Calculated properties

| formula | system | theory | remark | A_iso(¹³⁹La) [MHz] | anisotropic HF constant b of ¹³⁹La (defined by A∥ = a + 2b) [MHz] |
|---|---|---|---|---|---|
| A-type lanthanum oxide | Mn-on-La substitution, charge -1, spin 5/2, about C3v symmetry, nucleus: La with 7 O at 2.37 to 2.82 Å, 3.91 Å from the atom with the most spin, mean of 6 alike | PBEsol on HSE06 geometries | hardly checked against measurements for such a metal; the isotropic part lacks core polarization | 0.89 | 0.21 |